HgMgS₂ (R3̄m, no. 166)
functional: DD-PBE0
calculated minimum direct band gap: 3.062 eV

HfO₄Sn (I4̄m2, no. 119)
functional: M11
calculated VBM–CBM gap: 10.68 eV

Au₂CdSeSnTe₃ (Cm, no. 8)
functional: PBEsol
density of states within about 0.2 eV of the Fermi energy: 0.126 states/eV per atom
G_VRH: 13.28 GPa
polycrystalline Young's modulus (Hill): 36.52 GPa
Poisson's ratio (Voigt–Reuss–Hill average): 0.375
isotropic aggregate V_P: 3.025 km/s
polycrystalline transverse sound velocity: 1.351 km/s

Al₂As₃In₃P₂ (Imm2, no. 44), +4.5% shear, axes [100] and [001]
functional: HSE06
calculated minimum direct band gap: 1.375 eV
elastic strain energy: 7.568 meV per atom
shearing stress: 2.150 GPa

gallium telluride (Fmm2, no. 42)
functional: optPBE-vdW
formation energy per atom: -0.36 eV atom⁻¹
observed: GaTe (C2/m): formation enthalpy -78.8 kJ/mol (298 K, calorimetry)

Pt₃S₈Zr (P3̄m1, no. 164)
functional: rVV10
volume: 20.1 A^3/atom

Al₂BaGaMg (F222, no. 22)
functional: HSEsol
density of states within about 0.4 eV of the Fermi energy: 0.290 states/eV per atom
highest Gamma-point phonon wavenumber of the calculated cell: 340.2 cm⁻¹
mixing enthalpy with respect to I4̄m2 BaMgGa₃ and I4̄m2 BaMgAl₃: 29.11 meV per atom

AlOPSeTe₂ (P1, no. 1)
functional: PBEsol+D3(BJ)
remark: doubtful: it includes the strain energy of another functional's geometry
mixing enthalpy with respect to P1 AlPOSe₃ and P1 AlPOTe₃: 10.71 meV per atom